compound, theory, activation barrier from the adsorbed reactant [eV], energy of the transition state relative to the gas-phase reactant [eV]
SiO(a) → O(a) + Si(a) dissociation step on the Ir(111) facet, RPBE//rev-vdW-DF2, 1.67, -0.88